DFT results

crystal  system  functional  remark  result
amorphous In-Zn-O with In:Zn = 2:1  O atom (bonded to 4 In and 1 Zn; to 3 In and 1 Zn without the defect; 2.93 Å from the defect) at interstitial H (charge -1; as H on metal; nearest metals In at 1.8 Å, In at 1.9 Å, In at 3.0 Å, In at 3.4 Å and Zn at 3.7 Å)  HSE06 on r2SCAN geometries  such values missed their lab check; a learned potential made the glass; usually not the lowest form at this charge; includes a lasting rearrangement of the glass  ¹⁷O NMR quadrupolar coupling parameter C_Q 2.82 MHz
amorphous 3:1:2 indium-gallium-zinc oxide  O atom (bonded to 1 In and 2 Ga; 2.60 Å from the defect) at interstitial H (charge -1; as a hydroxyl; nearest metals Ga at 2.4 Å, Ga at 2.5 Å, In at 2.6 Å, In at 2.7 Å and Zn at 3.2 Å)  HSE06 on r2SCAN geometries  such values missed their lab check; a learned potential made the glass; it may ionize in a larger cell; metals trap two of the electrons, and in HSE06 such forms are almost never as stable as charge +1  ¹⁷O NMR quadrupolar coupling parameter C_Q 5.98 MHz
amorphous Ga-Zn-O with Ga:Zn = 2:1  O atom (bonded to 3 Ga; 3.72 Å from the defect) at an O vacancy (charge +2; the missing O was bonded to 2 Ga and 1 Zn; nearest metals Ga at 2.3 Å, Zn at 2.3 Å, Ga at 2.4 Å, Ga at 3.1 Å and Ga at 3.4 Å)  DFT (r2SCAN)  such values missed their lab check; a learned potential made the glass  ¹⁷O NMR quadrupolar coupling parameter C_Q 5.94 MHz; asymmetry η_Q of the quadrupole coupling tensor 0.33
amorphous form of Ga2O3  O atom (bonded to 3 Ga at 1.86 to 1.97 Å), defect-free, quenched sample 8  HSE06 on r2SCAN geometries  such values missed their lab check; a learned potential made the glass  ¹⁷O NMR quadrupolar coupling parameter C_Q 5.91 MHz
amorphous In-Ga-Zn oxide (In:Ga:Zn = 1:4:1)  O atom (bonded to 1 In, 2 Ga and 1 Zn; 3.51 Å from the defect) at interstitial H (charge +1; as a hydroxyl; nearest metals Ga at 2.2 Å, Zn at 2.4 Å, Ga at 2.7 Å, In at 2.8 Å and In at 2.9 Å)  DFT (r2SCAN)  such values missed their lab check; a learned potential made the glass; the sign means little, as η is near 1  ¹⁷O NMR quadrupolar coupling parameter C_Q 1.58 MHz; asymmetry η_Q of the quadrupole coupling tensor 1
amorphous 1:1:2 indium-gallium-zinc oxide  O atom (bonded to 1 In, 1 Ga and 2 Zn at 1.87 to 2.31 Å), defect-free, quenched sample 8  HSE06 on r2SCAN geometries  such values missed their lab check; a learned potential made the glass  ¹⁷O NMR quadrupolar coupling parameter C_Q 3.75 MHz
amorphous In-Zn oxide (In:Zn = 5:1)  O atom (bonded to 3 In; 2.87 Å from the defect) at an O vacancy holding two H (charge +2; as one H on metal and a hydroxyl; the missing O was bonded to 3 In; nearest metals In at 1.9 Å, In at 2.2 Å, In at 2.7 Å, In at 3.1 Å and In at 3.3 Å)  HSE06 on r2SCAN geometries  such values missed their lab check; a learned potential made the glass  ¹⁷O NMR quadrupolar coupling parameter C_Q 6.18 MHz
amorphous Ga-Zn-O with Ga:Zn = 1:1  O atom (bonded to 4 Zn; 2.62 Å from the defect) at an O vacancy holding one H (charge -1; as H on metal; the missing O was bonded to 1 Ga and 3 Zn; nearest metals Zn at 1.7 Å, Ga at 1.7 Å, Zn at 1.8 Å, Zn at 2.1 Å and Zn at 3.7 Å)  DFT (r2SCAN)  such values missed their lab check; a learned potential made the glass; it may ionize in a larger cell; metals trap two of the electrons; the sign means little, as η is near 1  ¹⁷O NMR quadrupolar coupling parameter C_Q 2.16 MHz; asymmetry η_Q of the quadrupole coupling tensor 0.94
amorphous In-Zn-O with In:Zn = 1:1  O atom (bonded to 2 In and 2 Zn; 2.61 Å from the defect) at an O vacancy holding two H (charge 0; as two H on metals; the missing O was bonded to 3 In and 1 Zn; nearest metals Zn at 1.9 Å, In at 2.1 Å, In at 2.2 Å, In at 2.8 Å and In at 3.0 Å)  HSE06 on r2SCAN geometries  such values missed their lab check; a learned potential made the glass  ¹⁷O NMR quadrupolar coupling parameter C_Q 2.44 MHz
amorphous Ga-Zn-O with Ga:Zn = 5:1  O atom (bonded to 2 Ga and 1 Zn at 1.87 to 1.98 Å), defect-free, quenched sample 8  DFT (r2SCAN)  such values missed their lab check; a learned potential made the glass  ¹⁷O NMR quadrupolar coupling parameter C_Q -2.81 MHz; asymmetry η_Q of the quadrupole coupling tensor 0.48
amorphous Ga-Zn-O with Ga:Zn = 1:2  O atom (bonded to 1 Ga and 2 Zn; 3.64 Å from the defect) at an O vacancy (charge +2; the missing O was bonded to 1 Ga and 2 Zn; nearest metals Ga at 1.9 Å, Zn at 2.6 Å, Zn at 3.0 Å, Ga at 3.0 Å and Zn at 3.6 Å)  HSE06 on r2SCAN geometries  such values missed their lab check; a learned potential made the glass  ¹⁷O NMR quadrupolar coupling parameter C_Q 5.19 MHz
amorphous 3:1:1 indium-gallium-zinc oxide  O atom (bonded to 3 In and 1 Zn; 3.91 Å from the defect) at an O vacancy holding one H (charge -1; as H on metal; the missing O was bonded to 3 In and 1 Zn; nearest metals In at 2.0 Å, Zn at 2.2 Å, In at 2.3 Å, In at 2.3 Å and Ga at 3.0 Å)  LAK on r2SCAN geometries  such values missed their lab check; a learned potential made the glass; it may ionize in a larger cell; metals trap two of the electrons, and in HSE06 such forms are almost never as stable as charge +1; includes a lasting rearrangement of the glass  ¹⁷O NMR quadrupolar coupling parameter C_Q -0.77 MHz
amorphous 4:1:1 indium-gallium-zinc oxide  O atom (bonded to 3 In and 1 Zn; 3.23 Å from the defect) at an O vacancy holding one H (charge -1; as H on metal; the missing O was bonded to 3 In; nearest metals In at 2.0 Å, In at 2.1 Å, In at 2.3 Å, In at 3.1 Å and In at 3.3 Å)  HSE06 on r2SCAN geometries  such values missed their lab check; a learned potential made the glass; metals trap two of the electrons, and in HSE06 such forms are almost never as stable as charge +1; includes a lasting rearrangement of the glass  ¹⁷O NMR quadrupolar coupling parameter C_Q -2.52 MHz
amorphous In-Ga-O with In:Ga = 1:1  O atom (bonded to 2 In and 1 Ga at 1.86 to 2.19 Å), defect-free, quenched sample 6  DFT (r2SCAN)  such values missed their lab check; a learned potential made the glass  ¹⁷O NMR quadrupolar coupling parameter C_Q 3.88 MHz; asymmetry η_Q of the quadrupole coupling tensor 0.22
amorphous 2:1:1 indium-gallium-zinc oxide  O atom (bonded to 1 In, 1 Ga and 2 Zn; 2.97 Å from the defect) at an O vacancy holding one H (charge -1; as H on metal; the missing O was bonded to 1 In, 1 Ga and 1 Zn; nearest metals Zn at 1.5 Å, Ga at 1.8 Å, In at 2.0 Å, Ga at 2.7 Å and Zn at 3.5 Å)  HSE06 on r2SCAN geometries  such values missed their lab check; a learned potential made the glass; the structure isn't a minimum in HSE06; it may ionize in a larger cell; metals trap two of the electrons, and in HSE06 such forms are almost never as stable as charge +1  ¹⁷O NMR quadrupolar coupling parameter C_Q 2.65 MHz
amorphous In-Zn-O with In:Zn = 1:5  O atom (bonded to 4 Zn; 2.94 Å from the defect) at an O vacancy holding two H (charge +2; as one H on metal and a hydroxyl; the missing O was bonded to 2 In and 2 Zn; nearest metals Zn at 1.9 Å, Zn at 1.9 Å, In at 2.6 Å, In at 2.9 Å and Zn at 3.3 Å)  DFT (r2SCAN)  such values missed their lab check; a learned potential made the glass  ¹⁷O NMR quadrupolar coupling parameter C_Q -2.32 MHz; asymmetry η_Q of the quadrupole coupling tensor 0.49
amorphous In-Ga-Zn oxide (In:Ga:Zn = 1:3:6)  O atom (bonded to 2 In and 1 Zn at 1.95 to 2.13 Å), defect-free, quenched sample 7  DFT (r2SCAN)  such values missed their lab check; a learned potential made the glass  ¹⁷O NMR quadrupolar coupling parameter C_Q 2.49 MHz; asymmetry η_Q of the quadrupole coupling tensor 0.32
InGaZnO4 (amorphous, low density, 5.53 g/cm³)  O atom (bonded to 1 In and 2 Zn; 2.79 Å from the defect) at interstitial H (charge +1; as a hydroxyl; nearest metals Ga at 2.3 Å, Zn at 2.4 Å, Zn at 2.5 Å, Zn at 2.5 Å and Ga at 2.9 Å)  LAK on r2SCAN geometries  such values missed their lab check; a learned potential made the glass  ¹⁷O NMR quadrupolar coupling parameter C_Q 3.31 MHz
amorphous In-Ga-Zn oxide (In:Ga:Zn = 3:2:1)  O atom (bonded to 2 In, 1 Ga and 1 Zn; 3.15 Å from the defect) at an O vacancy holding one H (charge +1; as H on metal; the missing O was bonded to 2 In and 1 Ga; nearest metals Ga at 1.8 Å, In at 2.2 Å, In at 2.3 Å, In at 3.6 Å and Ga at 3.7 Å)  DFT (r2SCAN)  such values missed their lab check; a learned potential made the glass  ¹⁷O NMR quadrupolar coupling parameter C_Q 3.19 MHz; asymmetry η_Q of the quadrupole coupling tensor 0.73
amorphous In-Ga-Zn oxide (In:Ga:Zn = 2:3:1)  O atom (neighbours Ga at 1.92 Å (which has 3 O), Zn at 1.93 Å (4 O), In at 2.17 Å (6 O), In at 2.50 Å (4 O); 2.44 Å from the defect) at an O vacancy holding one H (charge -1; as H on metal; the missing O was bonded to 2 In and 2 Ga; nearest metals In at 1.6 Å, In at 2.1 Å, Ga at 2.2 Å, Ga at 2.3 Å and Zn at 3.4 Å)  HSE06 on r2SCAN geometries  such values missed their lab check; a learned potential made the glass; metals trap two of the electrons, and in HSE06 such forms are almost never as stable as charge +1  ¹⁷O NMR quadrupolar coupling parameter C_Q -2.68 MHz; asymmetry η_Q of the quadrupole coupling tensor 0.89
amorphous In-Ga-O with In:Ga = 1:5  O atom (bonded to 3 Ga; 3.56 Å from the defect) at an O vacancy with one H 2.9 Å away (charge -1; as H on metal; the missing O was bonded to 4 Ga; the metals nearest to the vacant site are Ga at 1.4 Å, Ga at 1.5 Å, Ga at 2.4 Å, Ga at 3.5 Å and Ga at 3.8 Å)  DFT (r2SCAN)  such values missed their lab check; a learned potential made the glass; metals trap two of the electrons, and in HSE06 such forms are almost never as stable as charge +1  ¹⁷O NMR quadrupolar coupling parameter C_Q 3.23 MHz; asymmetry η_Q of the quadrupole coupling tensor 0.88
amorphous In-Ga oxide (In:Ga = 1:2)  O atom (bonded to 1 In and 2 Ga at 1.85 to 2.22 Å), defect-free, quenched sample 8  DFT (r2SCAN)  such values missed their lab check; a learned potential made the glass  ¹⁷O NMR quadrupolar coupling parameter C_Q 5.70 MHz; asymmetry η_Q of the quadrupole coupling tensor 0.43
amorphous 1:3:2 indium-gallium-zinc oxide  O atom (bonded to 3 In and 1 Zn at 1.98 to 2.21 Å), defect-free, quenched sample 6  HSE06 on r2SCAN geometries  such values missed their lab check; a learned potential made the glass; the sign means little, as η is near 1  ¹⁷O NMR quadrupolar coupling parameter C_Q -2.31 MHz
amorphous In-Ga-Zn oxide (In:Ga:Zn = 10:1:1)  O atom (bonded to 4 In; 2.86 Å from the defect) at an O vacancy holding one H (charge -1; as H on metal; the missing O was bonded to 4 In; nearest metals In at 2.0 Å, In at 2.4 Å, Zn at 2.6 Å, In at 2.8 Å and In at 2.8 Å)  LAK on r2SCAN geometries  such values missed their lab check; a learned potential made the glass; it may ionize in a larger cell; metals trap two of the electrons, and in HSE06 such forms are almost never as stable as charge +1; includes a lasting rearrangement of the glass  ¹⁷O NMR quadrupolar coupling parameter C_Q -3.56 MHz
amorphous Ga-Zn oxide (Ga:Zn = 1:5)  O atom (bonded to 2 Ga and 1 Zn; 3.18 Å from the defect) at interstitial H (charge -1; as a hydroxyl; nearest metals Ga at 2.4 Å, Zn at 2.6 Å, Zn at 2.7 Å, Zn at 2.8 Å and Zn at 2.8 Å)  LAK on r2SCAN geometries  such values missed their lab check; a learned potential made the glass; metals trap two of the electrons, and in HSE06 such forms are almost never as stable as charge +1; includes a lasting rearrangement of the glass  ¹⁷O NMR quadrupolar coupling parameter C_Q 4.18 MHz
amorphous 1:2:1 indium-gallium-zinc oxide  O atom (bonded to 2 Ga and 1 Zn; 2.64 Å from the defect) at interstitial H (charge -1; as H on metal; nearest metals Ga at 1.6 Å, In at 2.1 Å, Zn at 2.9 Å, Zn at 3.4 Å and Zn at 3.4 Å)  HSE06 on r2SCAN geometries  such values missed their lab check; a learned potential made the glass; usually not the lowest form at this charge; includes a lasting rearrangement of the glass  ¹⁷O NMR quadrupolar coupling parameter C_Q 4.79 MHz
amorphous 2:1:2 indium-gallium-zinc oxide  O atom (bonded to 2 In and 1 Zn; 3.15 Å from the defect) at interstitial H (charge -1; as a hydroxyl; nearest metals Zn at 2.5 Å, In at 2.7 Å, In at 2.8 Å, In at 3.0 Å and Zn at 3.1 Å)  LAK on r2SCAN geometries  such values missed their lab check; a learned potential made the glass; metals trap two of the electrons, and in HSE06 such forms are almost never as stable as charge +1; includes a lasting rearrangement of the glass  ¹⁷O NMR quadrupolar coupling parameter C_Q 3.91 MHz
amorphous 5:1:6 indium-gallium-zinc oxide  O atom (bonded to 1 In and 3 Zn; 3.89 Å from the defect) at an O vacancy holding one H (charge -1; as H on metal; the missing O was bonded to 4 In; nearest metals In at 1.5 Å, In at 2.1 Å, In at 2.2 Å, In at 2.5 Å and Zn at 3.7 Å)  DFT (r2SCAN)  such values missed their lab check; a learned potential made the glass; it may ionize in a larger cell; metals trap two of the electrons, and in HSE06 such forms are almost never as stable as charge +1  ¹⁷O NMR quadrupolar coupling parameter C_Q -1.92 MHz; asymmetry η_Q of the quadrupole coupling tensor 0.69
amorphous 1:1:4 indium-gallium-zinc oxide  O atom (bonded to 1 In, 1 Ga and 2 Zn; 3.64 Å from the defect) at an O vacancy (charge +2; the missing O was bonded to 1 In, 1 Ga and 2 Zn; nearest metals Zn at 2.1 Å, Zn at 2.3 Å, Ga at 2.3 Å, In at 2.6 Å and Ga at 2.9 Å)  LAK on r2SCAN geometries  such values missed their lab check; a learned potential made the glass; the sign means little, as η is near 1  ¹⁷O NMR quadrupolar coupling parameter C_Q 2.25 MHz
amorphous In-Ga-Zn oxide (In:Ga:Zn = 5:1:3)  O atom (bonded to 3 In and 1 Zn; 2.30 Å from the defect) at two interstitial H from a split H2 (charge 0; as one H on metal and a hydroxyl; the metals nearest to either H are Zn at 1.7 Å, Zn at 2.0 Å, In at 2.5 Å, In at 2.6 Å and In at 2.6 Å)  HSE06 on r2SCAN geometries  such values missed their lab check; a learned potential made the glass  ¹⁷O NMR quadrupolar coupling parameter C_Q 3.13 MHz